DFT results

compound, symmetry, system, functional, remark, result
Zn6S5Se, "R3m, No. 160", -, rev-vdW-DF2, doubtful: it includes the strain energy of another functional's geometry, formation enthalpy -0.88 eV atom⁻¹
Zn2SnGe2O8, "C2/m, No. 12", -, r²SCAN, -, maximum phonon frequency at Γ (simulation cell) 732.0 1/cm
Ba2SrCaCu, "P4/mmm, No. 123", in the Ba2SrCaAg lattice, GGA-PBEsol, -, resistivity ρ at 300 K 38.9 μΩ-cm
VWRhAu, "Pmmm, No. 47", -, MACE-MPA-0 (machine-learned potential), without LO-TO splitting, highest phonon wavenumber at q = 0 (without LO–TO splitting) 203 1/cm
Hf4FeNi, "P4/mmm, No. 123", -, r²SCAN, -, calculated E_gap 0.00 eV
La2NiN2, "I4/mmm, No. 139", -, TM, -, average volume per atom 16.8 Å^3/atom
Ta2W2Ru, "P-1, No. 2", -, GGA-PBEsol, -, average volume per atom 15.9 Å^3/atom
CsLiTe, P4/nmm, -, PET-OMAD-S (machine-learned potential), -, average volume per atom 33.8 Å^3/atom
BeZnTe2, "P-4m2, No. 115", "uniaxial strain ∥ [110]: +1.6%, transverse dimensions constant", HSE, -, calculated E_gap 2.58 eV
ScHf4Ti, "Amm2, No. 38", "biaxially strained by +2.4% in the (100) plane, cell otherwise fixed", PET-OMat-S (machine-learned potential), -, lowest zone-center optical phonon frequency (negative if imaginary) 85.34 1/cm
BaHBrCl, "Pm, No. 6", -, N12, doubtful, hole effective mass mh* harmonically averaged over directions 1.161 mₑ
MgZnHfO4, "Cm, No. 8", -, vdW-DF3-opt2, -, hole effective mass mh* harmonically averaged over directions 1.163 mₑ
CrC, Fm-3m, "+1.6% biaxial strain in the (110) plane, other dimensions held", WC, -, electronic density of states near the Fermi level (within about 0.2 eV) 0.954 states/eV per atom; mean Fermi velocity ⟨vF⟩ 2.387 10⁵ m/s; spin polarization ratio near the Fermi energy 55.97 %; max. atomic spin moment ms 1.571 μB
MgS2, Pa-3, -, r²SCAN, -, crystallographic density Dx 2.578 g/cc; average nearest-neighbour interatomic distance 2.260 Å; cell parameter a 6.108 Å; average nearest-neighbor distance for sulfur atoms 2.092 Å
Ag2GeSSe2, Imm2, -, GGA-PBEsol, -, calculated E_gap 0.00 eV
SrCd2N2, "P-3m1, No. 164", -, GGA-PBEsol, doubtful: it relaxed to a cell whose proportions differ from the given one's by over 8%, average volume per atom 16.1 Å^3/atom